{"formula": "PH3 adsorbed on α-cristobalite SiO2(101) with 4.9 Si-CH3 per nm²", "case": "coverage 0.61 per nm², intact", "xc": "rev-vdW-DF2//r²SCAN+rVV10", "remark": "not checked against measurements", "adsorption energy (negative if bound) [eV]": -0.17}